First-principles data

BaHf(BO3)2 (R-3c) by HSE => calculated minimum direct band gap 6.59 eV, calculated E$_{g}$^SOC 6.58 eV, calculated E$_{g}$^dir (with SOC) 6.58 eV
C8H16N2O8S2 (P-1) by r2SCAN+rVV10 => calculated minimum direct band gap 3.68 eV
Ga$_{6}$InZn$_{2}$ (C2/m, monoclinic) by r²SCAN => density of electronic states at ε$_{F}$ 0.36 per eV per atom
Al$_{2}$Fe$_{3}$Si (P$\bar{3}$m1, trigonal) by r²SCAN => average atomic basin volume of iron from Bader analysis 15.1 Å^3, average atomic basin volume of aluminum from Bader analysis 4.7 Å^3, average atomic basin volume of silicon from Bader analysis 12.5 Å^3